r²SCAN+rVV10 gives Cl1 Cr1 Sm8 Te13 (space group Cmc21, orthorhombic) a Cr-site m_spin magnitude (incl. SOC, excl. 4f moments) of 3.11 μ_B and a total ms (with SOC, excl. 4f) of 3.00 μB per formula unit.
r2SCAN gives Nd3Mn4Sn4 (space group Immm) a Mn-site m_spin magnitude (incl. SOC, excl. 4f moments) of 4.00 μ_B.